- HZO (space group Pc, #7), Si_Hf, polar orthorhombic phase, Hf and Zr in alternate (001) planes, charge 0, C1 symmetry, local vibrational mode: the 3rd highest of 3, mostly of atoms other than the defect's Si: HSE06 at r²SCAN's lattice (remark: its lab check passed, but had no case like this; the structure may be metastable in r2SCAN) mode frequency (harmonic) 858 cm⁻¹
- free pair of neutral potassium and cadmium atoms, lowest electronic state found, spin-unrestricted: scalar-relativistic r²SCAN (remark: spin-contaminated, so the true ground state's may differ) number of unpaired electrons (n_α − n_β) at r = 0.6 Å 1
- the reaction Zn(acac)* → Zn* + acac* on Ni(111), acac: acetylacetonate: harmonic transition-state theory on r²SCAN+rVV10//rev-vdW-DF2 (remark: the same calculation in rev-vdW-DF2 missed its lab check on barriers) log₁₀ of the forward rate constant k_f (s⁻¹) at 200 °C 8.4, log₁₀ of the forward rate constant k_f (s⁻¹) at 300 °C 8.9, log₁₀ of the forward rate constant k_f (s⁻¹) at 400 °C 9.3, log₁₀(k_−1/s⁻¹), reverse step, per site with θ = 1 for each reacting adsorbate, T = 300 °C 9.7
- otherwise clean Si(001)-2×1, with one C atom just under the site, reaction SiH3* → SiH2* + H* (decomposition of an adsorbed fragment; the group's H moves to a surface Si atom that is three or more bonds from its site, and its Si atom bonds to a surface Si atom that is two bonds from its site) at the two atoms of one dimer (Si-SiH3 and Si-H), 2.36 nm² cell: r²SCAN+rVV10 (remark: not checked against measurements; a state with two lone dangling bonds may have a lower, spin-polarized form) reaction energy ΔE -1.28 eV
- dissociation of adsorbed Ta(NH2)F2 to adsorbed TaF2 and NH2 on N-terminated ε-TaN(10-11): rev-vdW-DF2 (remark: this method puts whole depositions too far uphill) ΔE_rxn (species adsorbed separately) -0.25 eV
- bare Cu(111), surface Cu atom (bonded to 9 Cu, and to N of the adsorbate; 0.2 Å above the adsorbate-free surface's top heavy atom; one of 2 alike) beside the adsorbed product of the step Ti(NMe2)4 → Ti(NMe2)3* + NMe2*, coverage 1.14 per nm²: r²SCAN on r²SCAN+rVV10 geometries (remark: the product may have lower forms) Cu Bader charge (ground state) 0.18 e, Q_Bader of Cu (final state, incl. core-hole charge) 0.67 e
- amorphous mixed oxide of indium, gallium and zinc in the atomic proportions 5:1:3, O atom (bonded to 2 In and 2 Zn; 2.52 Å from the defect) at an O vacancy (charge 0; the missing O was bonded to 2 In and 2 Zn; nearest metals In at 1.4 Å, Zn at 1.8 Å, Zn at 2.6 Å, In at 2.6 Å and Zn at 3.1 Å): HSE06 on r²SCAN geometries (remark: such values missed their lab check; a learned potential made the glass; the sign means little, as η is near 1) ¹⁷O NMR quadrupolar coupling parameter C_Q 2.14 MHz
- loss of one N atom from adsorbed NCH2CHN to the Al/Ni-terminated NiAl(110) surface, leaving CH2CHN* and N*: rev-vdW-DF2 carbon-nitrogen distance in the activated complex (bond being broken) 2.24 Å, rigid-slab imaginary frequency at the first-order saddle point, given as a positive number 303 cm⁻¹, net QTAIM charge on the adsorbate in the transition state -2.59 e, zero-point vibrational energy correction to the forward reaction barrier -0.08 eV
- gas-phase proton-transfer reaction MoO2Cl2 + H2O2 → MoO2(OOH)Cl + HCl: CCSD(T)//ωB97X-D3(BJ) (remark: the same calculation in ωB97M-V missed its lab check on transition metals' reaction enthalpies) ΔH_r(T = 298 K) 11.2 kJ/mol
- bare non-crystalline InGaZnO4, Cl atom (bonded to Si; Cl-Si 2.19 Å) of intact adsorbed Si2Cl6, coverage 0.86 per nm²: HSE06 ΔSCF on r²SCAN+rVV10 geometries (remark: not checked against measurements; one small patch, and a learned potential made the glass; at best metastable, as a reacted form is lower) Cl 2p3/2 BE shift (reference: Cl attached to Si in Si2Cl6 vapor) -1.95 eV
- Mo_6/ML-WSe2 (ML = monolayer), lowest form found, unreacted with the surface: DFT (PBEsol) (remark: the same calculation in r2SCAN+rVV10 missed its lab check; rests on an intact structure that is metastable against reacting with the surface) binding energy relative to separate adsorbed clusters of 4 and 2 atoms (positive if bound) 5.43 eV
- amorphous mixed oxide of indium, gallium and zinc in the atomic proportions 2:2:1, In atom (bonded to 6 O; 2.82 Å from the defect) at interstitial H (charge -1; as a hydroxyl; nearest metals Zn at 2.5 Å, Ga at 2.5 Å, In at 2.8 Å, Zn at 2.8 Å and In at 3.0 Å): LAK on r²SCAN geometries (remark: such values missed their lab check, which had only other elements; a learned potential made the glass; metals trap two of the electrons, and in HSE06 such forms are almost never as stable as charge +1) nuclear quadrupole interaction constant C_Q(¹¹⁵In) 199 MHz
- monoclinic (P21/c) HfO2 with Zr on 75% of the cation sites, with the dopants filling adjacent cation planes in turn, normal to the polar phase's a axis, stress-free, Zr24Hf8O64 cell: DFT (PBEsol) (remark: not checked against measurements) energy above the polar orthorhombic phase (Pca2_1) -54.5 meV per formula unit
- AlN (wurtzite), Ca content 8.33% and Zr content 8.33% of cation sites, (0001) film at -3% biaxial strain, one quasi-random Al40Ca4Zr4N48 cell: r²SCAN+rVV10 (remark: this method missed its lab check) ε_∞,⊥ 4.67, electronic contribution-only relative permittivity ε_∞,33, 3 ∥ c 4.92
- gaseous Sn(vinyl)2, name: divinyltin: B2GP-PLYP-D3(BJ)//ωB97X-D3(BJ) (remark: not checked against measurements) vertical ionization energy 8.12 eV, ionization energy (adiabatic) 7.73 eV, electron affinity at the fixed neutral geometry 0.82 eV, adiabatic EA 0.97 eV, anion VDE 0.96 eV
- gas-phase electron-impact dissociative ionization RuO2(OH) + e⁻ → OH⁺ + RuO2 + 2e⁻: ωB97M-V//ωB97X-D3(BJ) (remark: not checked against measurements) E_th (thermochemical, 0 K) 15.99 eV
- amorphous mixed oxide of indium, gallium and zinc in the atomic proportions 3:1:1, O vacancy (charge +1; the missing O was bonded to 2 In and 1 Ga; nearest metals Ga at 1.9 Å, In at 2.2 Å, In at 2.6 Å, In at 3.5 Å and In at 3.7 Å): LAK on r²SCAN geometries (remark: not checked against measurements; a learned potential made the glass; it may ionize in a larger cell; this form is never the stable one in HSE06) standard deviation σ of the entire In, Ga and H hyperfine pattern in ESR 110.1 mT, root-mean-square width of the entire electron spin resonance spectrum arising from indium, gallium and hydrogen hyperfine interactions (neglecting the nucleus that broadens it most) 47.7 mT, spin PR (fraction of the ~170-atom supercell) 0.051
- BeHfSi (space group P63/mmc, #194), r2SCAN structure: r²SCAN + Boltzmann transport with a constant mean free path (remark: this method missed its lab check; the bands' parts of the mean Hall coefficient nearly cancel, so unequal scattering could change even its sign) apparent carrier density 1/(e·abs(⟨R_H⟩)) at 295 K 1.31 ×10²² cm⁻³, Hall mobility at 295 K normalized to a 1 nm mean free path 1.17 cm2/V·s
- RuAl (CsCl prototype), Σ5 (210)[001] symmetric tilt GB, Al on Ru site, substituting on the most compressed Ru site, one antisite atom per 1.19 nm²: DFT (r2SCAN) (remark: not checked against measurements) impurity segregation energy with respect to a substitutional lattice site in bulk RuAl (negative if bound) 0.45 eV
- dissociative ionization of gaseous TiF3(NH2) to TiF3⁺ + NH2 + 2e⁻ by electron impact: r²SCAN-D4//ωB97X-D3(BJ) (remark: not checked against measurements) E_th (thermochemical, 0 K) 12.71 eV
- rutile TiO2 with 2 In for Ti and 2 Ta for Ti in 8 formula units, lowest arrangement found, stress-free, space group Ima2: r²SCAN+rVV10 (remark: not checked against measurements) CN_eff(Ta) 5.9, largest Ta displacement magnitude u_max from ideal positions 0.12 Å, average In bond length 2.137 Å, minimum In bond distance d_min 2.130 Å, CN_eff(In) 6, largest In displacement magnitude u_max from ideal positions 0.01 Å
- reaction NH* → H* + N* on N/Ti-terminated TiN(100): r²SCAN+rVV10//rev-vdW-DF2 (remark: the same calculation in rev-vdW-DF2 missed its lab check) E_a from the adsorbed reactant 2.49 eV
- the reaction HCOOH* → CHOH* + O* on Ru(0001) precovered with 1.3 (EtCp) per nm², 1.59 nm² cell: harmonic transition-state theory on rev-vdW-DF2 (remark: this method missed its lab check on clean surfaces' barriers) log₁₀ of the forward rate constant k_f (s⁻¹) at 200 °C 6.1, log₁₀ of the forward rate constant k_f (s⁻¹) at 300 °C 7.1, log₁₀ of the forward rate constant k_f (s⁻¹) at 400 °C 7.9
- beta-silicon nitride, Ta_Si, charge 0, spin 1/2, about Cs symmetry, nucleus: Si with 4 N at 1.73 to 1.74 Å, 4.59 Å from the atom with the most spin: DD-PBE0 on HSE06 geometries ∫(ρ↑ − ρ↓) dV over the atom's Voronoi cell 0.006 electrons